Simulation summary

According to HSE06 hybrid DFT, a Ga$_\text{Y}$ (q = 0) center in YScGa (space group P4/nmm) (24-atom cell, from the pure elements) (remark: doubtful: it includes the strain energy of another functional's geometry) has a formation energy of 1.24 eV.